Simulation summary

Formula	Case	Theory	Remark	E_surf [J/m^2]
ferroelectric LiNbO3	(11-20) face, slab thickness = 7.7 Å	PBE	doubtful: it includes the strain energy of another functional's geometry	1.02